Simulation summary

Compound, Symmetry, System, Method, Remark, Direction-averaged residual resistivity per atomic percent in the dilute limit [μΩ cm per at.%]
rhombohedral calcium disilicide, R-3m, "interstitial Cl atom paired with a Si-site vacancy (Cl_i–V_Si), V_Si on 6c, nearest neighbor of the site Si at 2.38 Å", LAK + defect scattering theory, not checked against measurements, 147
trigonal Cu2Al3, P-3m1, "interstitial N atom paired with an Al-site vacancy (N_i–V_Al), vacancy on the 2d Al site, in a hole beside the vacant site", PBEsol + defect scattering theory, "not checked against measurements; only metastable, as the same atoms are lower as a pair", 33.0